compound & symmetry & system & method & remark & formation energy [eV] \\
\hline
Al3PO7 & R3m & neutral O vacancy (4-fold site), 33-atom cell, from the pure elements & PBEsol+D3 & doubtful: it includes the strain energy of another functional's geometry & 5.4 \\
Y4Ag3Ga & R-3m & neutral Ag-on-Y antisite (next to 5 Ag and 3 Ga), 32-atom cell, from the pure elements & MACE-MPA-0 (machine-learned potential) & - & 1.0 \\
NbTiHf$_3$N$_5$ & R3m, rhombohedral & neutral vacant Hf site (Va$_{\mathrm{Hf}}$) (site 1 of 3), relative to the pure elements, supercell of 40 atoms & PET-MAD-S 1.6 (machine-learned potential) & - & 1.8 \\
PtCo$_4$Ti & F$\bar{4}$3m, cubic & neutral vacant Pt site (Va$_{\mathrm{Pt}}$), relative to the pure elements, supercell of 24 atoms & SevenNet-0 (machine-learned potential) & - & 2.9 \\